{"compound": "stannic sulfide (SnS2)", "space_group": "Fd-3m", "method": "SevenNet-l3i5 (machine-learned potential)", "G_VRH [GPa]": 20.19, "modulus of elasticity (Hill average) [GPa]": 51.04, "single-crystal elastic constant C11 [GPa]": 53.17, "single-crystal elastic constant C12 [GPa]": 27.51, "single-crystal elastic constant C44 [GPa]": 27.36, "isotropic Poisson ratio (VRH)": 0.264}
{"compound": "Ni4BGe", "space_group": "P4/mmm", "method": "LAK", "remark": "doubtful: it includes the strain energy of another functional's geometry", "ΔEf [eV per atom]": -0.1}
{"compound": "cadmium diarsenide (CdAs2)", "space_group": "I4122", "method": "DFT-PBEsol", "calculated min. direct gap [eV]": 0.816}
{"compound": "Sc-Ru-Co-Zn compound Sc4RuCo2Zn", "space_group": "R-3m", "method": "WC", "N(E) within ~0.2 eV of EF [states/eV per atom]": 0.609}
{"compound": "Sc3InGaN5 (scandium indium gallium nitride)", "space_group": "Imm2", "system": "-4.5% biaxial strain in the (001) plane, other dimensions held", "method": "MGGAC", "calculated min. direct gap [eV]": 1.487}
{"compound": "Hf2Ni3CuGa2", "space_group": "P3m1", "method": "PET-OMat-S (machine-learned potential)", "G_VRH [GPa]": 61.39, "modulus of elasticity (Hill average) [GPa]": 161.7, "single-crystal elastic constant C11 [GPa]": 232.9, "single-crystal elastic constant C12 [GPa]": 112.0, "single-crystal elastic constant C13 [GPa]": 99.34, "single-crystal elastic constant C33 [GPa]": 237.1}
{"compound": "CrMn2AlB4 (chromium manganese aluminum boride)", "space_group": "Pmmm", "method": "hybrid DFT (HSE06)", "Debye temperature from elastic constants [K]": 988.2}
{"compound": "MoLiPO", "space_group": "Pmma", "method": "hybrid DFT (HSE06)", "N(E) within ~0.2 eV of EF [states/eV per atom]": 0.283}
{"compound": "Be4HgSSe4", "space_group": "R3m", "method": "hybrid DFT (HSE06)", "volume [Å³ per atom]": 19}
{"compound": "Ni-Pd-Au-Sn compound Ni8PdAuSn2", "space_group": "P-1", "system": "at 2.5 GPa", "method": "DFT (r2SCAN)", "distance from Au to its farthest first-shell neighbor [Å]": 2.734, "relative volume variation [%]": -1.292}
{"compound": "Gd2Co2B3C", "space_group": "P1", "system": "at 1.5 GPa", "method": "hybrid DFT (HSE06)", "magnetic moment [Bohr magnetons per atom]": 2.1}
{"compound": "MgHg2Zn2Te5 (magnesium mercury zinc telluride)", "space_group": "Imm2", "method": "r²SCANh", "calculated min. direct gap [eV]": 1.194}